DFT results

coesite (silica) (space group C2/c, monoclinic) / r²SCAN+rVV10 / net magnetic moment μ: 0.00 μ_B/atom